optB88-vdW predicts that Cd5S3Te2 in I-4m2 (-2.25% uniaxial strain along [001]) has a V/N of 29 Å³ per atom.
r2SCAN predicts that Mg4Zn2S4TeSe in Cm, No. 8 (strained +4.5% in shear between [001] and [010]) has a strain energy per atom of 2.727 meV atom⁻¹ and a shear stress τ of 0.819 GPa.
BEEF-vdW gives SiNbC2 in I4_1/amd, No. 141 a formation energy of 0.2 eV atom⁻¹.
PBEsol gives MoCr2Al in Fm-3m, No. 225 a V/N of 13 Å³ per atom.